Calculated properties

Formula & Case & Functional & Remark & Result \\
\hline
Co(iPr-dad)2 adsorbed on Co/Si-terminated CoSi(100) precovered with 5.1 Cl per nm² & 1.56 nm² cell, iPr-dad: 1,4-diisopropyl-1,4-diazabutadiene & rev-vdW-DF2 & - & q_ads (Bader) 0.93 e; adsorption-induced work function change -1.93 eV; highest harmonic vibrational frequency of the adsorbate 3103 cm⁻¹ \\
Ge-Ge bond oxidation by HO2⁻ in water (Ge cluster model GeH2(GeH3)-GeH3) & microsolvated by 2 additional waters, 1 mol/L etchant, concerted oxidation & r²SCAN-D4/SMD//B3LYP-D4 & this method missed its lab check; the change with temperature is unreliable; ωB97M-V's barriers for Ge and SiGe are far above those from measured etch rates & log10 k (Eyring, per bond, k in s⁻¹, 80 °C, 1 M etchant) -0.1 \\